DFT results

A surface Ru atom (bonded to 6 Al and 4 Ru, and to Si and Cl of the adsorbate; 0.2 Å above the adsorbate-free surface's top heavy atom; one of 2 alike) beside reacted SiMeCl3 (split into CH3Si (on Al and Ru) and 3 × Cl (on Al and Ru)) on clean RuAl(110) surface (coverage 1.00 per nm²) was studied in r2SCAN+rVV10 (remark: other products may be lower), where its shortest bond length Ru-Al equals 2.58 Å, its longest bond length Ru-Al equals 2.74 Å, its shortest bond length Ru-Ru equals 2.82 Å, its longest bond length Ru-Ru equals 3.14 Å, its bond length Ru-Si (to the adsorbate) equals 2.26 Å and its bond length Ru-Cl (to the adsorbate) equals 2.50 Å.

B(NMe2)3 adsorbed on bare Cu(111) (coverage 1.14 per nm², intact) was studied in vdW-DF2 (remark: the same calculation in r2SCAN+rVV10 missed its lab check), where its adsorption energy (negative if bound) equals -0.66 eV.

cation–anion codoped Pca2₁ Hf₀.₅Zr₀.₅O₂ (Ta on 3.12% of cation sites, N on 1.56% of anion sites) (stress-free, one quasi-random Zr16Hf15TaO63N cell) was studied in r2SCAN+rVV10, where its volume per cation site equals 33.45 Å³ and its mean polar displacement of the anions from their fluorite sites equals 0.285 Å.

The reaction SiH2Cl2(g) → SiH2Cl* + Cl* (dissociative adsorption) at the two atoms of one dimer (bare Si and bare Si) on Si(001)-(2×1) with spectator H adatoms and a single C atom in the closest equivalent top-layer site without a direct bond to the reaction site (2.36 nm² cell) was studied in transition-state theory on HSE06-D3(BJ)//r2SCAN+rVV10 (remark: r2SCAN+rVV10 missed its lab check on barriers), where its log10 of the rate of crossing the barrier in s⁻¹ (from the gas at 1 Torr, per free site, 400 °C) equals 4.2, its log10 of the rate of crossing the barrier in s⁻¹ (from the gas at 1 Torr, per free site, 600 °C) equals 3.6, its log10 of the rate of crossing the barrier in s⁻¹ (from the gas at 1 Torr, per free site, 800 °C) equals 3.3, its log10 of the rate of crossing the barrier in s⁻¹ (from the gas at 1 Torr, per free site, 1000 °C) equals 3.0, its log10 of the rate constant of crossing the barrier in s⁻¹ (from the adsorbed state, 400 °C) equals 10.8 and its log10 of the rate constant of crossing the barrier in s⁻¹ (from the adsorbed state, 600 °C) equals 11.0.

A Zn atom (bonded to 5 O at 1.90 to 2.43 Å) in a-InGaZnO (In:Ga:Zn = 1:4:1) (defect-free, quenched sample 2) was studied in r²SCAN (remark: such values missed their lab check; a learned potential made the glass), where its quadrupole coupling C_Q of ⁶⁷Zn equals -8.0 MHz and its field-gradient asymmetry η equals 0.25.

Within transition-state theory on HSE06-D3(BJ)//r2SCAN+rVV10, the etch step (*Ge)2(*SiCl)GeCl + HCl(g) → (*Ge)(*SiCl)GeCl2 + *GeH (HCl breaking the Ge-Ge back bond) on Si0.5Ge0.5(100)-(2×1), with one Cl on each dimer atom (at the Ge that starts bonded to Cl at 2.16, Ge at 2.44, Ge at 2.45 and Si at 2.47 Å, whose 2.45 Å bond breaks, 1.22 nm² cell) (remark: r2SCAN+rVV10 missed its lab check on barriers; a lower path may exist; one random arrangement of the alloy) is found to have a log10 of the rate of crossing the barrier in s⁻¹ (from the gas at 1 Torr, per free site, 25 °C) of -25.3, a log10 of the rate of crossing the barrier in s⁻¹ (from the gas at 1 Torr, per free site, 250 °C) of -13.2, a log10 of the rate of crossing the barrier in s⁻¹ (from the gas at 1 Torr, per free site, 600 °C) of -6.6, a log10 of the rate constant of crossing the barrier in s⁻¹ (from the adsorbed state, 25 °C) of -19.0 and a log10 of the rate constant of crossing the barrier in s⁻¹ (from the adsorbed state, 250 °C) of -6.1.

Within HSE06 (partly with r2SCAN force constants) + T-matrix and Boltzmann transport, chlorine substituting for oxygen (Cl_O) in MgO (No. 225) (charge +1, no free-carrier scattering, 1e20 defects/cm³) (remark: the same calculation in r2SCAN missed its lab check on dopants that give free carriers; the defect's scattering is probably a little low) is found to have a mean phonon-defect scattering rate (2 THz) of 0.12 ns⁻¹, a mean phonon-defect scattering rate (3 THz) of 0.67 ns⁻¹, a mean phonon-defect scattering rate (4 THz) of 2.7 ns⁻¹, a mean phonon-defect scattering rate (6 THz) of 35 ns⁻¹, a mean phonon-defect scattering rate (8 THz) of 160 ns⁻¹ and a mean phonon-defect scattering rate (12 THz) of 190 ns⁻¹.

An Al atom (bonded to 2 H and N, and to O of the surface) of intact adsorbed AlH3(NMe3) on 0.25 ML O(hcp)/Ru(0001)-(2×2) (coverage 0.99 per nm²) was studied in r2SCAN on r2SCAN+rVV10 geometries (remark: at best metastable, as a reacted form is lower), where its Bader charge of Al (ground state) equals 2.28 e, its Bader charge of Al (with the core hole, counting its charge) equals 2.19 e and its adsorbate's gain of Bader electrons with the core hole (which overstates the charge transfer) equals 0.62.

interstitial oxygen just below the silicon-terminated (10-12) surface of TaSi₂ (the most weakly bound atom of an adsorbed layer of 4.9 O atoms/nm² (5 per cell), with the others left on the surface, most stable site 2.15 to 4.3 Å deep) was studied in rev-vdW-DF2, where its largest displacement of a host atom (in the cell, from all its O atoms together) equals 0.92 Å and its strain energy of the host lattice (in the cell, from all its O atoms together) equals 3.29 eV.

Within ωB97X-D3(BJ), gaseous TaOI2⁻ (triplet, anion of: diiodooxotantalum) (remark: a ground state's spin is unsure) is found to have a Hirshfeld charge on the Ta atom of 0.19 e, a Hirshfeld charge on the O atom of -0.48 e, a Hirshfeld charge on each I atom of -0.36 e, a Hirshfeld spin population on the Ta atom of 1.82, a Hirshfeld spin population on the O atom of -0.02 and a Hirshfeld spin population on each I atom of 0.10.

Within transition-state theory on r2SCAN+rVV10, the reaction OH* + OctSH → C8H17S* + H2O (OctSH = 1-octanethiol) on OH-terminated amorphous SiO₂ (4.1 OH nm⁻²) (2.90 nm² cell, gas at 10 Pa) (remark: this method missed its lab check on sticking probabilities; one patch of a glass that a learned potential made; the slab has a lower form) is found to have a log10 of the net rate per site in s⁻¹, ignoring competing reactions (150 °C) of -11.9, a log10 of the net rate per site in s⁻¹, ignoring competing reactions (250 °C) of -10.3, a log10 of the net rate per site in s⁻¹, ignoring competing reactions (350 °C) of -9.2 and a log10 of the net rate per site in s⁻¹, ignoring competing reactions (450 °C) of -8.3.

AbA-BcB-AbA-stacked 3-layer MoSe₂ (sites lettered from the bottom, anions in capitals) was studied in r2SCAN+rVV10 (remark: not checked against measurements), where its interlayer binding energy (per interface) equals 21.55 meV/Å².

The hydrogen–oxygen complex (Hᵢ–Oᵢ) in ZnGaInO₄ (No. 10) (with its cations ordered, in its lowest form at each charge) was studied in r²SCAN (remark: the pair may not be bound; the supercell may bias an open shell's anisotropy; not checked against measurements), where its lowest principal value of the elastic dipole (positive if it expands the crystal) (charge +2, Fermi level at the valence band top) equals 11.1 eV, its middle principal value of the elastic dipole (positive if it expands the crystal) (charge +2, Fermi level at the valence band top) equals 15.2 eV and its highest principal value of the elastic dipole (positive if it expands the crystal) (charge +2, Fermi level at the valence band top) equals 36.8 eV.

the reaction [Fe(H₂O)₆]³⁺ + C₂F₃O₂⁻ ⇌ [Fe(C₂F₃O₂)(H₂O)₅]²⁺ + H₂O in aqueous solution (ligand, in any protonation state: trifluoroacetate) was studied in r2SCAN-D4/SMD//B3LYP-D4 with 12 explicit outer waters (remark: the same calculation in ωB97M-V/SMD missed its lab check; the method's mean absolute error on like measurements is 1.9 log units), where its log10 of the binding constant at 25 °C equals 0.9.

Within r2SCAN+rVV10 on rescaled r2SCAN geometries, interstitial nitrogen (Nᵢ) in Al₂Cu (No. 140) (most stable site, N next to 4 Al, N taken from N2 gas) (remark: not checked against measurements) is found to have a solution energy (without zero-point energy) of -1.56 eV and a solution energy (with zero-point energy from r2SCAN) of -1.53 eV.

Within r2SCAN+rVV10, one Cu atom on free-standing monolayer 1H-WS2 with one W vacancy (remark: not checked against measurements; leaving the opening costs more) is found to have a barrier to pass through the sheet from where it lands of 0.09 eV.

a freestanding Hf₀.₅Zr₀.₅O₂ membrane with (101) faces and 8 cation layers, derived from the polar oIII polymorph (Pca2_1) (polar axis c, Hf and Zr in alternate planes, with 1 × (O replaced by NH) on each face per 37 Å² cell) was studied in HSE06 on r2SCAN+rVV10 geometries (remark: this method missed its lab check; sensitive to the arrangement of H; the k-mesh can miss a band edge), where its ionisation energy (from the bulk band edge, polarization's positive face) equals 6.02 eV and its ionisation energy (from the bulk band edge, polarization's negative face) equals 7.71 eV.

Within r2SCAN-D4//ωB97X-D3(BJ), the gas-phase dissociative ionization e⁻ + Ni(CO)3(CNMe) → Ni(CO)2(CNMe) + CO⁺ + 2 e⁻ (CNMe: methyl isocyanide) (remark: not checked against measurements) is found to have a thermochemical threshold energy at 0 K of 15.21 eV.

Within scalar-relativistic LDA, a two-atom system of uncharged Nb and Mo in free space (lowest electronic state found, classical scattering by the repulsive part of the potential, by centre-of-mass energy) (remark: not checked against measurements) is found to have a momentum-transfer cross section (at 100 eV) of 4.31 Å², a momentum-transfer cross section (at 300 eV) of 2.95 Å², a momentum-transfer cross section (at 1000 eV) of 1.72 Å² and a momentum-transfer cross section (at 3000 eV) of 0.901 Å².

gaseous ZnH(NEt2) (name: (diethylamido)hydridozinc) was studied in ωB97M-V//ωB97X-D3(BJ), where its change in the cation's energy on relaxing from the neutral's geometry equals -0.17 eV.

a two-atom system of uncharged Zn and Pt in free space (lowest electronic state found, spin-unrestricted) was studied in scalar-relativistic r2SCAN, where its net number of unpaired spins (0.8 Å apart) equals 0.00, its net number of unpaired spins (0.9 Å apart) equals 0.00, its net number of unpaired spins (1 Å apart) equals 0.00, its net number of unpaired spins (1.1 Å apart) equals 0.00, its net number of unpaired spins (1.2 Å apart) equals 0.00 and its net number of unpaired spins (1.3 Å apart) equals 0.00.

Within r2SCAN+rVV10, a coherent epitaxial Pt film on Pd(100) (remark: this method missed its lab check on wetting; the program warned about an electronic state; the slab's magnetism may be an artefact) is found to have an energy per atom to add monolayer 1 from the unstrained bulk metal (negative if it wets) of 0.12 eV, an energy per atom to add monolayer 2 from the unstrained bulk metal of 0.03 eV, an energy per atom to add monolayer 3 from the unstrained bulk metal of -0.01 eV, a change in surface energy from the first monolayer, against the bulk metal of 0.25 J/m², a binding energy per atom of the first monolayer against free atoms (positive if bound) of 5.99 eV and an energy per atom to bury the first monolayer under the substrate's top layer of -0.16 eV.

Within ωB97M-V/C-PCM//B3LYP-D4, HF-mediated Si–O bond scission in the SiO₂ model cluster SiF₃-OSi(OH)F₂ in water (3 further explicit waters, etchant at 1 mol/L, associative path) (remark: this method missed its lab check) is found to have a Gibbs energy of the reactant complex relative to the separated reactants (25 °C) of 17.7 kJ/mol, a Gibbs energy of the first transition state relative to the separated reactants (Si-F forms and H transfer, 25 °C) of 29.8 kJ/mol, a Gibbs energy of the first intermediate relative to the separated reactants (adduct, 25 °C) of 8.0 kJ/mol, a Gibbs energy of the second transition state relative to the separated reactants (Si-O forms, 25 °C) of 22.6 kJ/mol, a Gibbs energy of the second intermediate relative to the separated reactants (adduct, 25 °C) of 25.2 kJ/mol and a Gibbs energy of the third intermediate relative to the separated reactants (adduct, 25 °C) of 4.2 kJ/mol.

Within GGA-PBEsol, Sc-doped polar orthorhombic (Pca2_1) ZrO₂ with Sc on 6.25% of cation sites, compensating vacancies on 1.56% and uncompensated vacancies on 3.12% of the O sites (stress-free, one quasi-random Zr30Sc2O61 cell) (remark: not checked against measurements) is found to have a Hill bulk modulus of 197 GPa and a Hill shear modulus of 93 GPa.